Relaxed structures from a DFT study of interstitial Mg at the perfect basal screw dislocation in AlN (P63mc)

They can include metastable forms and reference structures, such as a clean host or a free molecule. Learned potentials proposed many of the starting structures, and made any amorphous part.

The defect in the perfect supercell (Al288MgN288, charge -1), relaxed in r2SCAN:
577
Lattice="16.144 -14.9349 0 16.144 14.9349 0 0 0 12.4276" pbc="T T T"
Al 14.321 -12.458 0.016
N 14.337 -10.547 0.005
N 19.749 -10.451 0.01
Al 12.542 -9.964 0.009
Al 17.933 -9.885 0.031
N 12.549 -8.064 0.005
N 23.319 -8.061 0
N 17.944 -8.005 0.016
Al 8.969 -7.49 0.003
Al 14.333 -7.445 0.015
Al 19.738 -7.435 0.01
N 8.973 -5.591 0.001
N 14.342 -5.555 0.009
N 25.114 -5.58 0.004
N 19.735 -5.546 0.005
Al 7.178 -5.011 0.003
Al 12.547 -4.982 0.002
Al 17.934 -4.978 0
Al 23.326 -4.977 0.003
N 7.179 -3.109 0.002
N 17.936 -3.08 0.001
N 23.321 -3.082 0.004
N 28.683 -3.106 0.011
Al 3.62 -2.584 0.016
Al 8.966 -2.508 -0.001
Al 14.345 -2.5 -0.001
Al 19.731 -2.498 0.001
Al 25.116 -2.501 0.005
N 3.747 -0.735 0.028
N 14.345 -0.602 0
N 19.73 -0.6 0.002
N 25.112 -0.603 0.006
N 30.467 -0.616 0.019
Mg 1.758 -0.291 0.008
Al 17.936 -0.016 0
Al 23.32 -0.016 0.004
Al 28.688 -0.023 0.012
N 17.936 1.881 0.001
N 23.32 1.882 0.003
N 28.684 1.883 0.008
Al 14.344 2.466 0
Al 19.73 2.466 0.002
Al 25.113 2.469 0.005
N 8.963 4.37 -0.001
N 14.344 4.364 0.002
N 19.73 4.363 0.002
N 25.115 4.367 0.004
Al 12.549 4.95 0.001
Al 17.934 4.946 0.003
Al 23.321 4.948 0.004
Al 7.178 4.974 0
N 12.545 6.845 0.003
N 17.934 6.842 0.006
N 23.324 6.844 0.004
Al 14.34 7.42 0.011
Al 19.731 7.42 0.007
Al 8.972 7.457 0.002
N 14.332 9.306 0.021
N 19.733 9.312 0.011
Al 12.551 9.93 0.008
Al 17.939 9.903 0.024
N 17.939 11.798 0.037
Al 14.338 12.41 0.01
Al 3.646 2.635 0.103
N 15.256 -13.051 1.544
Al 17.049 -12.463 1.531
Al 4.502 -0.045 1.546
Al 9.861 -0.02 1.549
N 9.855 1.882 1.546
N 11.656 -10.562 1.561
N 17.044 -10.549 1.554
Al 15.245 -9.96 1.556
Al 20.648 -9.91 1.579
N 9.865 -8.077 1.556
N 15.246 -8.057 1.552
N 20.638 -8.028 1.565
Al 11.654 -7.48 1.559
Al 22.434 -7.458 1.556
Al 17.035 -7.447 1.564
N 6.287 -5.61 1.555
N 11.658 -5.581 1.556
N 17.036 -5.555 1.56
N 22.428 -5.563 1.556
Al 9.864 -4.996 1.554
Al 15.242 -4.974 1.559
Al 20.633 -4.972 1.558
Al 26.011 -4.992 1.558
N 4.502 -3.152 1.58
N 9.866 -3.097 1.551
N 15.244 -3.079 1.555
N 20.631 -3.078 1.557
N 26.006 -3.094 1.56
Al 6.278 -2.517 1.557
Al 11.656 -2.502 1.553
Al 17.039 -2.496 1.554
Al 22.425 -2.496 1.557
Al 27.801 -2.508 1.565
N 6.306 -0.612 1.567
N 11.656 -0.604 1.552
N 17.038 -0.599 1.554
N 22.423 -0.599 1.558
N 27.794 -0.607 1.568
Al 15.243 -0.016 1.552
Al 20.628 -0.016 1.555
Al 26.007 -0.017 1.561
Al 31.381 -0.038 1.58
N 4.493 1.889 1.562
N 15.242 1.881 1.553
N 20.628 1.881 1.555
N 26.007 1.882 1.56
Al 6.29 2.478 1.56
Al 11.652 2.468 1.551
Al 17.037 2.464 1.554
Al 22.423 2.466 1.557
Al 27.798 2.472 1.564
N 6.28 4.384 1.554
N 11.653 4.366 1.555
N 17.037 4.36 1.556
N 22.424 4.362 1.557
Al 15.243 4.946 1.558
Al 20.629 4.945 1.557
Al 9.864 4.96 1.552
Al 26.007 4.959 1.559
N 15.242 6.84 1.562
N 20.632 6.84 1.558
N 9.862 6.86 1.554
Al 11.657 7.446 1.557
Al 17.036 7.428 1.562
Al 22.426 7.43 1.556
N 11.655 9.344 1.562
N 17.033 9.322 1.569
Al 15.237 9.914 1.562
Al 20.635 9.9 1.568
N 15.225 11.805 1.565
Al 17.019 12.397 1.602
N 0.816 -0.676 1.705
N 17.945 -13.051 3.092
Al 14.361 -12.465 3.111
N 14.355 -10.561 3.109
N 19.736 -10.55 3.103
Al 12.559 -9.974 3.111
Al 17.938 -9.959 3.108
N 12.558 -8.072 3.108
N 17.939 -8.056 3.107
N 23.322 -8.064 3.107
Al 8.968 -7.49 3.109
Al 14.348 -7.476 3.11
Al 19.73 -7.454 3.112
N 8.971 -5.592 3.107
N 14.348 -5.576 3.108
N 19.73 -5.559 3.109
N 25.114 -5.58 3.112
Al 7.177 -5.006 3.107
Al 12.554 -4.991 3.107
Al 17.936 -4.972 3.11
Al 23.324 -4.981 3.11
N 7.184 -3.108 3.106
N 12.556 -3.092 3.104
N 17.937 -3.077 3.108
N 23.321 -3.085 3.111
N 28.696 -3.1 3.117
Al 3.589 -2.525 3.106
Al 8.971 -2.51 3.106
Al 14.347 -2.497 3.107
Al 19.731 -2.493 3.108
Al 25.116 -2.501 3.113
N 3.593 -0.617 3.106
N 8.979 -0.609 3.108
N 14.347 -0.601 3.106
N 19.73 -0.597 3.109
N 25.113 -0.603 3.116
N 30.472 -0.607 3.139
Al 1.786 -0.037 3.132
Al 7.188 -0.022 3.108
Al 12.554 -0.016 3.104
Al 17.935 -0.015 3.108
Al 23.321 -0.015 3.111
Al 28.694 -0.017 3.122
N 7.181 1.885 3.106
N 12.551 1.881 3.104
N 17.935 1.881 3.108
N 23.321 1.881 3.111
N 28.706 1.886 3.111
Al 3.59 2.476 3.116
Al 8.973 2.474 3.106
Al 14.345 2.466 3.107
Al 19.729 2.464 3.109
Al 25.115 2.469 3.113
N 8.97 4.374 3.107
N 14.345 4.362 3.109
N 19.729 4.359 3.109
N 25.114 4.367 3.111
Al 17.935 4.945 3.11
Al 7.182 4.972 3.107
Al 12.554 4.956 3.107
Al 23.32 4.951 3.11
N 17.936 6.84 3.113
N 23.323 6.848 3.109
N 12.553 6.853 3.109
Al 14.347 7.439 3.114
Al 19.731 7.424 3.111
Al 8.973 7.457 3.109
N 14.345 9.335 3.12
N 19.73 9.316 3.113
Al 12.556 9.936 3.114
Al 17.939 9.913 3.12
N 17.945 11.804 3.135
Al 14.348 12.426 3.119
N 15.258 -13.051 4.668
Al 17.05 -12.464 4.665
N 11.662 -10.564 4.663
N 17.048 -10.558 4.656
Al 15.25 -9.97 4.663
Al 20.633 -9.955 4.655
N 9.869 -8.079 4.66
N 15.249 -8.067 4.662
N 20.631 -8.055 4.656
Al 11.659 -7.484 4.66
Al 17.038 -7.463 4.658
Al 22.426 -7.468 4.659
N 6.281 -5.602 4.659
N 11.661 -5.584 4.659
N 17.038 -5.566 4.658
N 22.423 -5.57 4.661
Al 9.867 -4.999 4.658
Al 15.243 -4.982 4.659
Al 20.632 -4.971 4.659
Al 26.014 -4.991 4.664
N 4.492 -3.116 4.654
N 9.872 -3.1 4.656
N 15.245 -3.085 4.659
N 20.63 -3.077 4.66
N 26.011 -3.092 4.666
Al 6.283 -2.519 4.655
Al 11.661 -2.505 4.658
Al 17.038 -2.495 4.661
Al 22.424 -2.495 4.662
Al 27.807 -2.504 4.67
N 0.912 -0.605 4.715
N 6.287 -0.614 4.654
N 11.665 -0.607 4.658
N 17.037 -0.599 4.661
N 22.421 -0.599 4.663
N 27.803 -0.604 4.678
Al 4.49 -0.03 4.651
Al 9.874 -0.019 4.656
Al 15.243 -0.016 4.66
Al 20.627 -0.015 4.663
Al 26.013 -0.016 4.669
Al 31.402 -0.025 4.679
N 4.49 1.883 4.656
N 9.869 1.882 4.656
N 15.242 1.881 4.661
N 20.628 1.881 4.662
N 26.016 1.883 4.665
Al 6.283 2.477 4.654
Al 11.66 2.471 4.659
Al 17.036 2.464 4.662
Al 22.422 2.465 4.663
Al 27.812 2.471 4.668
N 6.28 4.38 4.657
N 11.659 4.369 4.661
N 17.036 4.36 4.662
N 22.423 4.36 4.662
Al 15.242 4.949 4.662
Al 20.63 4.942 4.661
Al 9.87 4.964 4.658
Al 26.012 4.957 4.662
N 15.242 6.845 4.665
N 20.633 6.835 4.659
N 9.867 6.863 4.66
Al 11.661 7.449 4.663
Al 17.036 7.43 4.664
Al 22.423 7.434 4.66
N 11.659 9.348 4.667
N 17.035 9.325 4.668
Al 15.248 9.932 4.667
Al 20.629 9.919 4.657
N 15.251 11.835 4.673
Al 17.05 12.425 4.676
N 17.947 -13.039 6.244
Al 14.366 -12.464 6.226
N 14.35 -10.559 6.216
N 19.738 -10.541 6.213
Al 12.557 -9.971 6.214
Al 17.939 -9.934 6.198
N 12.556 -8.07 6.214
N 23.324 -8.061 6.21
N 17.945 -8.039 6.205
Al 8.97 -7.492 6.212
Al 14.346 -7.469 6.21
Al 19.732 -7.439 6.198
N 8.975 -5.594 6.21
N 14.348 -5.571 6.21
N 25.114 -5.579 6.215
N 19.731 -5.55 6.208
Al 7.181 -5.011 6.209
Al 12.553 -4.989 6.212
Al 17.934 -4.976 6.213
Al 23.325 -4.979 6.212
N 7.19 -3.111 6.202
N 12.555 -3.091 6.213
N 17.935 -3.08 6.213
N 23.321 -3.083 6.214
N 28.704 -3.096 6.222
Al 3.6 -2.535 6.208
Al 8.975 -2.511 6.207
Al 14.347 -2.5 6.213
Al 19.731 -2.497 6.215
Al 25.115 -2.501 6.217
N 3.605 -0.624 6.201
N 8.982 -0.61 6.205
N 14.348 -0.602 6.214
N 19.729 -0.6 6.216
N 25.11 -0.603 6.218
N 30.513 -0.603 6.244
Al 7.191 -0.023 6.197
Al 12.555 -0.017 6.213
Al 17.935 -0.016 6.215
Al 23.319 -0.015 6.217
Al 28.714 -0.019 6.229
N 7.184 1.883 6.2
N 12.552 1.881 6.214
N 17.935 1.881 6.215
N 23.321 1.882 6.216
N 28.713 1.884 6.223
Al 3.593 2.485 6.195
Al 8.976 2.474 6.207
Al 14.346 2.467 6.215
Al 19.729 2.465 6.216
Al 25.115 2.469 6.216
N 8.973 4.374 6.21
N 14.345 4.363 6.216
N 19.73 4.361 6.216
N 25.116 4.367 6.215
Al 17.934 4.943 6.215
Al 23.321 4.948 6.212
Al 7.188 4.974 6.203
Al 12.554 4.956 6.215
N 17.933 6.838 6.216
N 23.325 6.843 6.209
N 12.554 6.855 6.217
Al 14.348 7.44 6.216
Al 19.729 7.415 6.207
Al 8.975 7.458 6.212
N 14.348 9.339 6.218
N 19.727 9.303 6.198
Al 12.558 9.938 6.219
Al 17.941 9.909 6.213
N 17.949 11.807 6.218
Al 14.356 12.429 6.229
Al 1.814 -0.021 6.261
N 17.021 -10.484 7.73
Al 20.669 -9.868 7.715
N 20.645 -7.997 7.742
N 4.529 -3.208 7.703
N 6.311 -0.62 7.739
Al 4.514 -0.06 7.744
N 4.499 1.883 7.745
Al 6.298 2.479 7.744
Al 20.649 9.86 7.737
N 15.276 -13.044 7.792
Al 17.048 -12.386 7.781
N 11.658 -10.56 7.767
Al 15.234 -9.935 7.761
N 9.866 -8.078 7.766
N 15.236 -8.04 7.769
Al 11.655 -7.48 7.764
Al 17.039 -7.465 7.765
Al 22.44 -7.445 7.761
N 6.301 -5.627 7.762
N 11.659 -5.581 7.765
N 17.038 -5.564 7.764
N 22.432 -5.555 7.768
Al 9.864 -4.998 7.764
Al 15.244 -4.979 7.763
Al 20.631 -4.978 7.767
Al 26.012 -4.991 7.769
N 9.867 -3.098 7.764
N 15.245 -3.082 7.766
N 20.63 -3.081 7.768
N 26.008 -3.093 7.77
Al 6.287 -2.529 7.751
Al 11.656 -2.503 7.765
Al 17.038 -2.497 7.768
Al 22.424 -2.497 7.769
Al 27.803 -2.506 7.773
N 0.938 -0.644 7.807
N 11.659 -0.604 7.765
N 17.038 -0.6 7.769
N 22.421 -0.6 7.77
N 27.794 -0.606 7.769
Al 9.866 -0.019 7.762
Al 15.243 -0.017 7.768
Al 20.627 -0.016 7.769
Al 26.008 -0.016 7.769
Al 31.429 -0.025 7.809
N 9.858 1.882 7.766
N 15.242 1.881 7.769
N 20.628 1.882 7.769
N 26.009 1.883 7.769
Al 11.654 2.469 7.767
Al 17.037 2.465 7.769
Al 22.422 2.466 7.769
Al 27.801 2.474 7.767
N 6.286 4.386 7.754
N 11.654 4.367 7.767
N 17.037 4.361 7.771
N 22.424 4.364 7.768
Al 15.243 4.947 7.768
Al 20.629 4.945 7.768
Al 9.864 4.962 7.766
Al 26.008 4.958 7.768
N 15.243 6.842 7.767
N 20.632 6.843 7.766
N 9.863 6.861 7.767
Al 11.658 7.447 7.769
Al 17.037 7.427 7.767
Al 22.433 7.419 7.766
N 11.656 9.345 7.769
N 17.037 9.325 7.768
Al 15.241 9.918 7.775
N 15.244 11.818 7.782
Al 17.039 12.378 7.759
N 3.752 -0.883 9.203
Al 3.692 2.746 9.163
Al 14.328 -12.45 9.316
N 14.346 -10.539 9.325
N 19.802 -10.366 9.29
Al 12.545 -9.963 9.319
Al 17.931 -9.962 9.308
N 12.548 -8.063 9.32
N 23.317 -8.059 9.319
N 17.938 -8.04 9.315
Al 8.971 -7.492 9.321
Al 19.731 -7.459 9.314
Al 14.33 -7.441 9.311
N 8.975 -5.593 9.319
N 14.341 -5.552 9.315
N 19.733 -5.559 9.319
N 25.115 -5.579 9.323
Al 7.179 -5.017 9.317
Al 12.547 -4.981 9.319
Al 17.936 -4.981 9.32
Al 23.328 -4.974 9.322
N 7.179 -3.116 9.311
N 12.55 -3.085 9.32
N 17.936 -3.082 9.321
N 23.322 -3.08 9.322
N 28.689 -3.105 9.323
Al 3.667 -2.711 9.28
Al 8.967 -2.511 9.315
Al 14.346 -2.502 9.321
Al 19.731 -2.498 9.322
Al 25.116 -2.499 9.324
N 8.971 -0.609 9.313
N 14.346 -0.603 9.321
N 19.73 -0.6 9.323
N 25.112 -0.602 9.324
N 30.456 -0.612 9.317
Al 7.176 -0.029 9.305
Al 12.552 -0.018 9.32
Al 17.936 -0.016 9.322
Al 23.319 -0.016 9.323
Al 28.685 -0.018 9.322
N 7.154 1.884 9.317
N 12.549 1.881 9.32
N 17.936 1.881 9.323
N 23.32 1.882 9.323
N 28.689 1.888 9.322
Al 8.959 2.471 9.319
Al 14.344 2.467 9.322
Al 19.73 2.466 9.323
Al 25.114 2.469 9.323
N 8.962 4.372 9.319
N 14.344 4.365 9.323
N 19.73 4.364 9.323
N 25.116 4.366 9.322
Al 17.935 4.947 9.323
Al 23.322 4.946 9.323
Al 7.176 4.976 9.316
Al 12.549 4.951 9.322
N 12.546 6.847 9.323
N 17.935 6.846 9.324
N 23.326 6.84 9.322
Al 14.341 7.423 9.318
Al 19.733 7.421 9.32
Al 8.972 7.457 9.321
N 14.336 9.31 9.313
N 19.74 9.321 9.315
Al 12.553 9.932 9.324
Al 17.938 9.89 9.32
N 17.953 11.794 9.323
Al 14.343 12.416 9.338
N 17.972 -12.505 9.408
Al 1.887 -0.53 9.45
Al 2.551 1.338 10.725
Al 4.454 -0.211 10.827
N 4.385 1.959 10.84
N 16.83 14.059 10.818
N 15.214 -13.037 10.879
Al 16.83 -12.148 10.898
N 11.658 -10.558 10.877
N 16.971 -10.333 10.915
Al 15.171 -9.858 10.884
Al 20.66 -9.877 10.881
N 9.865 -8.077 10.876
N 15.21 -7.99 10.876
N 20.64 -8.002 10.883
Al 11.654 -7.477 10.876
Al 17.035 -7.467 10.871
Al 22.436 -7.446 10.875
N 6.297 -5.62 10.875
N 11.658 -5.578 10.875
N 17.038 -5.563 10.874
N 22.431 -5.556 10.875
Al 9.863 -4.996 10.874
Al 15.242 -4.983 10.875
Al 20.632 -4.977 10.873
Al 26.012 -4.992 10.877
N 4.515 -3.187 10.885
N 9.861 -3.096 10.872
N 15.244 -3.084 10.875
N 20.63 -3.08 10.875
N 26.006 -3.094 10.878
Al 6.288 -2.535 10.871
Al 11.652 -2.501 10.873
Al 17.038 -2.499 10.874
Al 22.424 -2.496 10.877
Al 27.802 -2.51 10.88
N 6.296 -0.623 10.854
N 11.653 -0.603 10.873
N 17.038 -0.601 10.875
N 22.422 -0.599 10.877
N 27.795 -0.608 10.881
Al 31.364 -0.051 10.874
Al 9.858 -0.02 10.87
Al 15.243 -0.017 10.874
Al 20.628 -0.016 10.876
Al 26.007 -0.017 10.879
N 9.853 1.881 10.87
N 15.242 1.881 10.875
N 20.628 1.882 10.876
N 26.007 1.883 10.878
Al 6.256 2.478 10.864
Al 11.65 2.466 10.873
Al 17.037 2.465 10.876
Al 22.423 2.466 10.877
Al 27.797 2.475 10.879
N 6.276 4.383 10.873
N 11.65 4.364 10.874
N 17.037 4.363 10.876
N 22.423 4.363 10.877
Al 15.242 4.949 10.876
Al 20.629 4.946 10.877
Al 9.861 4.96 10.873
Al 26.007 4.96 10.877
N 15.242 6.847 10.878
N 20.631 6.845 10.877
N 9.861 6.859 10.875
Al 11.657 7.443 10.877
Al 17.038 7.429 10.881
Al 22.432 7.423 10.876
N 11.657 9.342 10.879
N 17.035 9.331 10.884
Al 15.211 9.867 10.884
Al 20.645 9.871 10.887
N 15.169 11.729 10.888
Al 16.966 12.257 10.904
N 17.961 -12.882 12.312
N 12.55 -3.086 12.426
N 8.964 -0.606 12.424
Al 7.162 -0.03 12.421
Al 12.551 -0.017 12.426
N 7.146 1.882 12.414
N 12.549 1.881 12.426
Al 8.954 2.468 12.421
